crystal; case; functional; remark; result
amorphous SiOCN with 11% H (modelled as Si40O40N18C10H14); one HF molecule, at one cell's bottleneck, in a ring of 7 Si, 2 N and 5 O atoms, centred 1.57 Å from the nearest atom of the undisturbed glass, closest contact H to O 1.43 Å; transition-state theory on r2SCAN+rVV10; "not checked against measurements; the glass is a bond-switching model; may hold only below about 10^0 Pa; for the intact gas, which may also react with the glass; uncertain by an order of magnitude or more; a real film may be far more permeable"; log10 P at 25 °C for that cell (dilute-gas permeability P in mol/(m·s·Pa)) -30.0
H-free amorphous silicon oxycarbide with 9 at.% C (Si42C10O64 model); one He atom, at one supercell's bottleneck, ringed by 7 Si and 7 O atoms and centred 2.3 Å from the nearest atom of the empty host, with a closest He–O contact of 2.38 Å; transition-state theory on r2SCAN+rVV10; "not checked against measurements; the glass is a bond-switching model; uncertain by an order of magnitude or more; a real film may be far more permeable"; "log10 P at 25 °C for that cell (dilute-gas permeability P in mol/(m·s·Pa)) -15.8; log10 P at 200 °C for that cell (dilute-gas permeability P in mol/(m·s·Pa)) -14.8; log10 P at 400 °C for that cell (dilute-gas permeability P in mol/(m·s·Pa)) -14.2; log10 P at 900 °C for that cell (dilute-gas permeability P in mol/(m·s·Pa)) -13.7"
amorphous C96H54 (a-C:H, [H] = 36 at.%); one CO molecule; transition-state theory on r2SCAN+rVV10; "not checked against measurements; the glass is a bond-switching model; for the intact gas, which may also react with the glass; uncertain by an order of magnitude or more; a real film may be far more permeable; in some cells a lower path may be missing"; "log10 of the permeability coefficient in mol/(m·s·Pa) at infinite dilution and 25 °C, median over 5 simulation cells -44.3; log10 of the permeability coefficient in mol/(m·s·Pa) at infinite dilution and 200 °C, median over 5 simulation cells -33.7; log10 of the permeability coefficient in mol/(m·s·Pa) at infinite dilution and 400 °C, median over 5 simulation cells -28.2"
glassy phosphosilicate network of composition Si32P4O74 with 0.125 P atoms per Si; one N2 molecule; transition-state theory on rev-vdW-DF2 on r2SCAN+rVV10 geometries; "not checked against measurements; the glass is a bond-switching model; uncertain by an order of magnitude or more; a real film may be far more permeable"; "log10 of the permeability coefficient in mol/(m·s·Pa) at infinite dilution and 25 °C, median over 5 simulation cells -32.7; log10 of the permeability coefficient in mol/(m·s·Pa) at infinite dilution and 200 °C, median over 5 simulation cells -26.3; log10 of the permeability coefficient in mol/(m·s·Pa) at infinite dilution and 400 °C, median over 5 simulation cells -22.9; log10 of the permeability coefficient in mol/(m·s·Pa) at infinite dilution and 900 °C, median over 5 simulation cells -19.4"